{"formula": "CsNiCuH6", "sg": "P312", "xc": "HSE", "computed direct gap E_g^dir [eV]": 2.08, "computed band gap with SOC [eV]": 1.48}
{"formula": "Na2BaCeF8", "sg": "I-4m2, #119", "xc": "r²SCAN", "computed direct gap E_g^dir [eV]": 3.01}